1. Langmuir–Hinshelwood step H₂* + Cl* → HCl* + H* on the (0001) surface of Ru precovered with 6.9 Cl per nm², surface cell area 1.02 nm²: harmonic transition-state theory on r2SCAN+rVV10//rev-vdW-DF2 (remark: the same calculation in rev-vdW-DF2 missed its lab check on clean surfaces' barriers) 200 °C forward rate constant per site at unit coverages, log10(k/s⁻¹) -1.3, 300 °C forward rate constant per site at unit coverages, log10(k/s⁻¹) 0.5, 400 °C forward rate constant per site at unit coverages, log10(k/s⁻¹) 1.7
2. CCO(ads) → C2(ads) + O(ads) on Mo(110) at an O precoverage of 10.7 nm⁻², surface cell area 1.12 nm²: harmonic transition-state theory on rev-vdW-DF2 (remark: this method missed its lab check on clean surfaces' barriers; the layer has a lower arrangement that the search missed; the barrier may be too high, as the path starts above the reactants' lowest state; the layer rearranges into a higher form than its reference, and a lower one may exist) log10 of the forward rate coefficient in s⁻¹ at 200 °C -10.9, log10 of the forward rate coefficient in s⁻¹ at 300 °C -7.0, log10 of the forward rate coefficient in s⁻¹ at 400 °C -4.3